First-principles data

Formula; Symmetry; Case; experimental value; Functional; Remark; Result
niobium diphosphide (NbP₂); C2/m, #12; titanium substituting for niobium, 1 in every 12 substituted; -; r2SCAN; -; "unit-cell parameter a 8.861 Å; cell length b 3.273 Å; unit cell dimension c 7.564 Å; mean dopant-site bond length (CN = 8) 2.585 Å; ΔV_atom/V_atom -0.447 %"
HfTaC₂; P4/mmm, #123; fluorine substituting for carbon (next to 2 Hf and 4 Ta), 1 in every 16 substituted; -; SevenNet-0 (machine-learned potential); -; substitution energy -2.05 eV
InGa₂AlO₆; R3, #146; neutral indium vacancy, 40-atom supercell; -; PBEsol; -; "mean radial displacement of the defect's first coordination shell (positive outward) 0.108 Å; max. displacement of host atoms 0.329 Å"
Ta₂TiC₃; C2/m, #12; (1 0 0) facet, 13.2 Å thick; -; PBEsol; -; DOS within ~0.2 eV of EF 0.313 states/eV per atom
Ge₇Si; R3, #146; boron substituting for silicon, 1 in every 4 substituted; -; PBE; doubtful: it includes the strain energy of another functional's geometry; substitution energy 0.73 eV
GeSi₂C₂Sn; P3m1, #156; neutral germanium vacancy (site 2 of 2), 48-atom supercell; -; rev-vdW-DF2; -; DOS within ~0.4 eV of EF 0.087 states/eV per atom
germanium(II) telluride (GeTe); -; slab model of the (11-20) surface, about 13 Å thick, with tin in place of the outermost germanium; -; RPBE; -; ionization energy 3.99 eV
lithium tetraselenophosphate (Li₃PSe₄); I-42m, #121; -; -; PET-OMAD-S+D3(BJ) (machine-learned potential); -; lowest zone-center optical phonon frequency (negative if imaginary) 37.65 cm-1
WVC₂; Pmm2, #25; boron substituting for carbon (next to 4 V and 2 W), 6.25% B-doped; -; PBE; -; DOS within ~0.4 eV of EF 0.674 states/eV per atom
YAlO3; R-3c; (11-20) surface, 5.3 Å film; -; PBEsol; -; computed direct band gap 3.921 eV
B4 magnesium monoxide; -; (11-20) facet, 8.3 Å thick; MgO (Fm-3m): mean surface energy = 1 J/m² (298 K, in vacuum or inert gas); r2SCAN; -; surface energy 1.55 J/m²
GaS; -; neutral S-on-Ga antisite in a sheet, 36-atom cell; -; HSE06; doubtful; total magnetic moment per cell 1 μ_B
GeSb2Te4; R-3m; -; formation enthalpy = -79.14 kJ/mol (layered tetradymite-like, 298 K, silver-saturated, extrapolated from 455-505 K, EMF of galvanic cells); PET-MAD-S 1.6 (machine-learned potential); -; E_f 0.03 eV per atom
ScAlN₂; P4/mmm, #123; (1 1 0) facet, 10.7 Å thick; -; PBE; -; ionization energy 3.68 eV
C11b Cr₂Al; I4/mmm, #139; (1 0 0) facet, 4.4 Å thick; -; PBEsol; doubtful; DOS within ~0.2 eV of EF 1.430 states/eV per atom
LaSH; P4/nmm, #129; (1 0 0) facet, 12.2 Å thick; -; r2SCAN+SOC; -; ionization energy 4.00 eV